Simulation summary

Calculations on KNa3WO5 (space group C2/m) with r2SCAN+rVV10 yield a modulus of rigidity of 26 GPa and a tensile modulus of 68 GPa.

With r2SCAN+U, we obtain for tetragonal Sr2NiPoO6 (space group I4/m) a largest atomic magnetic moment of 1.65 μB, a magnetic polarization J of 0.00 T and an energy advantage of parallel spin alignment over the best alternative arrangement of -49 meV per magnetic atom.

Calculations on orthorhombic AgCuF3 (space group Pnma) with GGA-PBE yield a calculated minimum vertical gap between the valence and conduction bands of 0.85 eV.

Calculations on orthorhombic CsMgAuS2 (space group Cmme) with r²SCAN yield a D_calc of 5.07 g cm⁻³, an energy above the convex hull of competing phases of -4 meV/atom and a cohesive energy Ec of 3.57 eV atom⁻¹.